a single Ru adatom on monolayer 1T-HfSe2
functional: transition-state theory on PBEsol
remark: the same calculation in r2SCAN+rVV10 missed its lab check on barriers; assumes that the spin changes freely along the path; the prefactor is assumed, and may be tenfold off
rate per path of hopping in the easiest direction (25 °C): 320 s⁻¹
rate per path of hopping in the easiest direction (100 °C): 46000 s⁻¹
rate per path of hopping in the easiest direction (250 °C): 1.5e+07 s⁻¹
rate per path of hopping in the easiest direction (400 °C): 3.9e+08 s⁻¹